Computed values

* Ga6N5P (space group P3m1), O substituting for N (site 3 of 5), 20% O: PBEsol density of states N(E) averaged over approximately EF ± 0.4 eV 0.139 states/eV per atom
* ScRu2 (space group P63/mmc), neutral Ru vacancy (site 2 of 2), 36-atom cell: PBE density of states N(E) averaged over approximately EF ± 0.4 eV 1.064 states/eV per atom